## MnBi2S2Te2 [R3m], sheet, 2 layers
DFT-LDA results
remark: doubtful
workfunction: 4.45 eV

## AlAsGa2Li2 [No. 156], (11-20) face, 8.5 Å thick
PBE+D3(BJ) results
workfunction: 3.84 eV

## CoGeIrSi [No. 4], (100) face, 9.4 Å thick
DFT (PBEsol) results
workfunction: 4.68 eV

## NiPt3Si4 [No. 11], (010) face, 7.1 Å thick
DFT (PBEsol) results
workfunction: 4.80 eV

## LuNi2B2C [I4/mmm], (100) surface, 3.4 Å film
DFT (PBEsol) results
workfunction: 4.64 eV

## CN2NbTi2 [No. 71], (001) face, 13.7 Å thick
DFT (PBEsol) results
workfunction: 3.26 eV

## rock-salt InN [Fm-3m], (001) surface, 11.8 Å film
PBE+D3 results
workfunction: 4.32 eV

## ordered PtGe0.5Si0.5 [No. 51], (100) face, 7.4 Å thick
optB88-vdW results
remark: doubtful
workfunction: 5.15 eV

## NbSiAs [P4/nmm], (100) surface, 7.0 Å film
r2SCAN meta-GGA results
workfunction: 4.48 eV

## IrO2 [P42/mnm], (100) surface, 9.1 Å film
DFT (PBE) results
workfunction: 6.26 eV

## hexagonal close-packed zinc metal, (10-10) face, 6.8 Å thick
DFT (PBE) results
workfunction: 4.30 eV
experiment: Zn (P63/mmc): work function 4.4 eV (clean surface in vacuum)

## ordered Sn0.5Ge0.5 [No. 194], (11-20) face, 4.1 Å thick
DFT-LDA results
workfunction: 4.70 eV